When orthorhombic B₄ErFe (No. 55) is calculated with r²SCAN, the elastic constant C11 is 531 GPa, the elastic constant C12 is 80.5 GPa, the elastic constant C13 is 69.0 GPa, the elastic constant C22 is 519 GPa, the elastic constant C23 is 73.5 GPa and the elastic constant C33 is 378 GPa.
When orthorhombic Ag₃Al₂Zn (No. 59) is calculated with r²SCAN, the elastic constant C44 is 49.4 GPa, the elastic constant C55 is 40.8 GPa and the elastic constant C66 is 46.5 GPa.
We ran r2SCAN+rVV10 on orthorhombic bromine (No. 64) and found that its elastic constant C11 is 20.5 GPa, its elastic constant C12 is 6.2 GPa, its elastic constant C13 is 1.1 GPa, its elastic constant C22 is 24.0 GPa, its elastic constant C23 is 21.8 GPa and its elastic constant C33 is 44.0 GPa.
We ran r²SCAN on monoclinic Ag₆Ga₂Mg (No. 12) and found that its elastic constant C11 is 121 GPa, its elastic constant C12 is 86.6 GPa, its elastic constant C13 is 61.4 GPa, its elastic constant C22 is 107 GPa, its elastic constant C23 is 83.4 GPa and its elastic constant C33 is 122 GPa.